Si self-diffusion in bulk diamond-cubic Si, charge state q = 0
functional: HSE06
remark: not checked against measurements
migration barrier of the Si self-interstitial: 0.32 eV